Calculated properties

formula	system	method	remark	formation energy at charge +1 [eV]
single N-for-O substitution in an amorphous oxide with cation composition In:Ga:Zn = 2:1:2	fourfold-coordinated O site, originally 1.94 Å from Ga, 1.98 and 1.99 Å from two Zn, 2.22 Å from In, Fermi level at the bottom of the conduction band, ½N2 and ½O2 as references	HSE06	a learned potential made the glass; not checked against measurements, and a related check on crystals missed; one site in one model; includes a lasting rearrangement of the glass	5.42